{"formula": "CoVSi (11-20)", "sg": "R-3m, No. 166", "case": "film thickness 5.6 Å", "xc": "DFT (PBEsol)", "vacuum work function [eV]": 4.54}
{"formula": "Sc4ZrNi5", "sg": "P4/mmm", "case": "(110) surface, 4.4 Å film", "xc": "HSE06 hybrid DFT", "vacuum work function [eV]": 3.23}
{"formula": "Ag3Mg4 (100)", "sg": "I4/mmm, No. 139", "case": "film thickness 8.3 Å", "xc": "r2SCAN meta-GGA", "vacuum work function [eV]": 3.71}
{"formula": "Ru2MoHf3", "case": "(110)-oriented slab, around 11 angstroms thick, outermost ruthenium swapped out for iridium", "xc": "DFT (PBEsol)", "vacuum work function [eV]": 4.32}
{"formula": "TaVCSe2", "case": "Br_Se (next to 3 Ta) in a sheet, Br doping level: 25%", "xc": "DFT (PBEsol)", "remark": "doubtful", "vacuum work function [eV]": 3.99}
{"formula": "Sn6Rh4La (001)", "sg": "I-42m, No. 121", "case": "film thickness 14.4 Å", "xc": "mBEEF", "vacuum work function [eV]": 4.85}
{"formula": "Hf2CuGe2", "sg": "C2/m", "case": "(010) surface, 7.6 Å film", "xc": "r2SCAN meta-GGA", "vacuum work function [eV]": 4.33}
{"formula": "WV2 (10-10)", "sg": "P-3m1, No. 164", "case": "film thickness 11.0 Å", "xc": "HSE06 hybrid DFT", "vacuum work function [eV]": 3.92}
{"formula": "InCu4Au4 (100)", "sg": "I4/m, No. 87", "case": "film thickness 16.1 Å", "xc": "HSE06 hybrid DFT", "vacuum work function [eV]": 4.39}
{"formula": "RuTi3 (010)", "sg": "Immm, No. 71", "case": "film thickness 6.7 Å", "xc": "r²SCAN+rVV10", "vacuum work function [eV]": 4.56}
{"formula": "PdYAs", "case": "(100)-oriented slab, approximately 14 Å thick, indexed in the unit cell of the ordered structure", "xc": "r2SCAN meta-GGA", "vacuum work function [eV]": 2.59}
{"formula": "Zr6CuTe2", "sg": "P-62m", "case": "(10-10) surface, 19.7 Å film", "xc": "optPBE-vdW", "vacuum work function [eV]": 3.77}
{"formula": "PtTa (101)", "sg": "P4/mmm, No. 123", "case": "film thickness 18.4 Å", "xc": "HSE12s", "vacuum work function [eV]": 4.90}
{"formula": "AlZnCu2Sc4 (11-20)", "sg": "R-3m, No. 166", "case": "film thickness 7.0 Å", "xc": "r2SCAN meta-GGA", "vacuum work function [eV]": 3.89}
{"formula": "CoRh4 (001)", "sg": "C2/m, No. 12", "case": "film thickness 16.8 Å", "xc": "SOGGA", "vacuum work function [eV]": 4.94}
{"formula": "GaRh3 (111)", "sg": "Pm-3m, No. 221", "case": "film thickness 8.8 Å", "xc": "r²SCAN+SOC", "vacuum work function [eV]": 4.94}
{"formula": "RuCoCu", "sg": "P-3m1", "case": "(10-10) surface, 8.9 Å film", "xc": "HSE12", "remark": "doubtful", "vacuum work function [eV]": 4.29}
{"formula": "As2Te3", "case": "Cl_Te (3-fold site) in a sheet, Cl doping level: 16.7%", "xc": "r2SCAN meta-GGA", "remark": "doubtful", "vacuum work function [eV]": 5.09}
{"formula": "Pt2GeBi (010)", "sg": "Pbcm, No. 57", "case": "film thickness 10.9 Å", "xc": "r2SCAN meta-GGA", "vacuum work function [eV]": 4.45}
{"formula": "Ga3NiSc3Ge2 (10-10)", "sg": "P-62m, No. 189", "case": "film thickness 11.4 Å", "xc": "HSEsol", "vacuum work function [eV]": 3.64}
{"formula": "Sn2Ni4Ca (101)", "sg": "I4/mcm, No. 140", "case": "film thickness 5.4 Å", "xc": "r²SCAN+rVV10+SOC", "vacuum work function [eV]": 3.85}
{"formula": "TiPdGe", "sg": "P63mc", "case": "(11-20) surface, 8.4 Å film", "xc": "HSE06 hybrid DFT", "vacuum work function [eV]": 4.28}
{"formula": "Pt7Rh3", "case": "(100)-oriented slab, ≈14-Å-thick layer, film plane {110} in the underlying cubic frame", "xc": "HSE06 hybrid DFT", "vacuum work function [eV]": 4.84}
{"formula": "InZr3", "case": "(0001)-oriented slab, with a thickness of about 10 Å", "xc": "v2-sregTM", "vacuum work function [eV]": 4.17}